DFT results

* α-quartz SiO2(0001) with 9.7 geminal silanols per nm², band of the symmetric Hf-Cl stretch of Cl bonded to Hf (one mode per cell) at the reacting site after the step O-H* + HfCl4 → O-HfCl3* + HCl, 1.4 nm² cell: rev-vdW-DF2 (remark: not checked against measurements; the product may have lower forms; less sure, as it couples to atoms that were held) infrared intensity (per cell, field normal to the surface) 7.3 km/mol
* a single Ag adatom on Zn(0001): transition-state theory on r²SCAN+rVV10 (remark: this method missed its lab check on barriers; only a scale, as the barrier is under 3 kT) rate per path of hopping in the easiest direction (25 °C) 1.8e+11 s⁻¹, rate per path of hopping in the easiest direction (100 °C) 2.7e+11 s⁻¹, rate per path of hopping in the easiest direction (250 °C) 4.1e+11 s⁻¹, rate per path of hopping in the easiest direction (400 °C) 5.2e+11 s⁻¹
* hydroxylated monoclinic HfO2(-111), with 2.3 terminal OH and 2.3 bridging OH per nm², C atom (in C5H12CuSi; bonded to 3 H and Si; one of 3 alike) of the adsorbed product of the step O-H* + Cu(hfac)(vtms) → O-Cu(vtms)* + Hhfac (vtms = vinyltrimethylsilane), coverage 0.76 per nm²: r²SCAN+rVV10 (remark: the product may have lower forms) bond length C-H 1.09 Å, bond length C-Si 1.87 Å, height above the adsorbate-free surface's top heavy atom 4.3 Å
* reaction TaCp2* → Ta(cyclo[CCHCHCHCH])(Cp)* + H* on N-terminated ε-TaN(10-11): RPBE//rev-vdW-DF2 (remark: the barrier may be too low, as DFT didn't follow the whole path; the barrier may be far too high, as the path may not begin at the reactant's lowest pose) activation barrier from the adsorbed reactant 0.65 eV